Simulation summary

When the (210) surface of CaCd3S4 in Pm-3m is calculated with DFT-r2SCAN, the surface energy is 0.57 J/m². When K2NaY2(AsO4)3 in I41/acd is calculated with DFT-HSE06, the volume is 14.4 Å³ per atom. We ran DFT-r2SCAN on FeGa in #53 and found that its largest atomic moment is 2.56 μB, its magnetisation is 0.00 T, its size of the spin polarisation at Fermi level is 0.00 % and its lead of parallel spins over the best other order is -4 meV per magnetic atom. When Rb2V3O8 in #100 is calculated with r2SCAN+U (on a learned potential's structures, which DFT didn't relax again where its forces were small, with any size correction from that potential's own relaxations), the migration barrier for interstitial Cu along the easiest path is 1.15 eV. We ran r2SCAN+rVV10 on the (10-11) surface of hexagonal WSi2 in P6222 (remark: may be polar) and found that its surface energy is 2.32 J/m². We ran G0W0 from r2SCAN (with r2SCAN's spin-orbit coupling added) on Ge4TeSe3 in #160 and found that its calculated least direct gap by G0W0 with spin-orbit coupling is 0.36 eV and its calculated excess of the least direct gap over the band gap by G0W0 with spin-orbit coupling is 0.06 eV. We ran DFT-r2SCAN on LiTiAl6 in #123 and found that its magnetic moment is 0.00 μB per atom. We ran DFT-HSE06 on Na3Ga4Nb3N10 in #156 and found that its calculated band gap is 0.00 eV.